DFT results

Q: What does DFT-PBEsol give for a Se_{Br} center in tetragonal Cs2NiBrCl5 in I4mm (1 in 4)?
A: The total magnetic moment per cell is 1.003 μ_B and the largest on-site spin moment is 0.658 μ_B.

Task: estimate the DFT-PBEsol result for a neutral V_{As} center (site 2 of 4) in rhombohedral InGaPAs in R3m (48-atom cell) (remark: doubtful: the moment doesn't fit the electron count, so bands are partly filled on this k-mesh).
Answer: total magnetic moment per cell 0.750 μ_B and largest on-site spin moment 0.065 μ_B

Q: What does DFT-r2SCAN give for a neutral V_{O} center (next to 1 Fe and 1 Ta) in trigonal K3Ta2FeO9 in P-3m1 (30-atom cell)?
A: The total magnetic moment per cell is 8 μ_B and the largest on-site spin moment is 3.104 μ_B.

Q: What does DFT-PBEsol give for a H_{O} center (site 1 of 5) in monoclinic NaBaScSi2O7 in P2_1/m (1 in 14)?
A: The total magnetic moment per cell is 1 μ_B and the largest on-site spin moment is 0.095 μ_B.

Task: estimate the DFT-PBEsol result for a Se_{Ag} center in chalcopyrite silver gallium sulfide (1 in 8).
Answer: total magnetic moment per cell 1 μ_B and largest on-site spin moment 0.256 μ_B

Task: estimate the DFT-r2SCAN result for a Cu_{Rh} center in tetragonal FeIr9Rh2 in P4/mmm (1 in 8) (remark: doubtful).
Answer: total magnetic moment per cell 14.08 μ_B

Task: estimate the DFT-PBEsol result for a neutral As_{Al} center (site 1 of 5) in trigonal GaAl5As5Sb in P3m1 (48-atom cell) (remark: doubtful).
Answer: total magnetic moment per cell 0.159 μ_B and largest on-site spin moment 0.017 μ_B

Q: What does rVV10+SOC give for Gd substituting for Hf in 1T-HfS2 in P-3m1 (1 in 9) (remark: doubtful)?
A: The total magnetic moment per cell is 6.909 μ_B, the largest on-site spin moment is 6.699 μ_B and the maximum on-site orbital magnetic moment (absolute value) is 0.031 μ_B.

Task: estimate the r2SCAN+rVV10 result for a neutral V_{Ge} center (5-fold site) in tetragonal Fe2Ge3 in P-4c2 (40-atom cell) (remark: doubtful).
Answer: total magnetic moment per cell 4 μ_B and largest on-site spin moment 2.034 μ_B

Q: What does DFT-r2SCAN give for a neutral V_{O} center in rhombohedral strontium titanate in R-3c (40-atom cell) (remark: doubtful: the moment doesn't fit the electron count, so bands are partly filled on this k-mesh)?
A: The total magnetic moment per cell is 1.285 μ_B and the largest on-site spin moment is 0.166 μ_B.

Task: estimate the rVV10 result for a P_{Se} center (site 3 of 7) in triclinic Ga8TeSe7 in P1 (1 in 14) (remark: doubtful: the moment doesn't fit the electron count, so bands are partly filled on this k-mesh).
Answer: total magnetic moment per cell 0.549 μ_B and largest on-site spin moment 0.061 μ_B

Q: What does HSE12s give for a neutral v_{V} center in monoclinic VIrO5 in C2/c (28-atom cell)?
A: The total magnetic moment per cell is 3 μ_B and the largest on-site spin moment is 0.979 μ_B.

Task: estimate the DSH result for a neutral V_{Mg} center in orthorhombic MgSe2 in Pnnm (24-atom cell) (remark: doubtful).
Answer: total magnetic moment per cell 0.000 μ_B

Task: estimate the DFT-HSE06 result for a neutral V_{Se} center (next to 1 Mn and 2 Sn) in a sheet of MnSnSe4 (36-atom cell) (remark: doubtful).
Answer: total magnetic moment per cell 18.02 μ_B

Task: estimate the rVV10 result for an Ir_{Os} center in monoclinic OsHCl6 in C2/m (1 in 4).
Answer: total magnetic moment per cell 1 μ_B and largest on-site spin moment 1.542 μ_B

Q: What does DFT-r2SCAN give for Ge substituting for Bi in Bi2SSe2 in C2/m (1 in 14)?
A: The total magnetic moment per cell is 1 μ_B and the largest on-site spin moment is 0.161 μ_B.

Task: estimate the DFT (LDA) result for an As_{S} center (site 3 of 4) in orthorhombic BaAl4S7 in Pmn2_1 (1 in 14).
Answer: total magnetic moment per cell 1 μ_B and largest on-site spin moment 0.257 μ_B

Q: What does PBEsol+D3 give for a Na_{Cd} center in wurtz-stannite Cu2CdSiS4 (1 in 4) (remark: doubtful)?
A: The total magnetic moment per cell is 0.005 μ_B and the largest on-site spin moment is 0.001 μ_B.

Task: estimate the r2SCAN+rVV10 result for a neutral V_{O} center (site 1 of 4) in monoclinic ferrous pyrophosphate in P2_1/c (44-atom cell).
Answer: total magnetic moment per cell 32 μ_B and largest on-site spin moment 3.580 μ_B

Task: estimate the DFT-r2SCAN result for a neutral Li interstitial in K2PdO2 in Cmc21 (30-atom cell).
Answer: total magnetic moment per cell 1 μ_B and largest on-site spin moment 0.672 μ_B

Task: estimate the DFT-r2SCAN result for a Ta_{Cr} center in L12 CrPt3 (1 in 8) (remark: doubtful).
Answer: total magnetic moment per cell 21.54 μ_B

Task: estimate the DFT (LDA) result for a neutral Sc_{i} center in trigonal AcScTeO6 in P312 (27-atom cell) (remark: doubtful: the run may have ended in a false, metastable or unconverged electronic or spin state).
Answer: total magnetic moment per cell 0.000 μ_B and largest on-site spin moment 0.000 μ_B

Task: estimate the MS-PBEl result for a Hf_{Ga} center (2-fold site) in tetragonal iron trigallide in P4_2/mnm (1 in 24).
Answer: total magnetic moment per cell 0.999 μ_B and largest on-site spin moment 0.343 μ_B

Task: estimate the r2SCAN+D4 result for a Sb_{Se} center in orthorhombic Cd3ZnS2Se2 in Cmm2 (1 in 8).
Answer: total magnetic moment per cell 1 μ_B and largest on-site spin moment 0.261 μ_B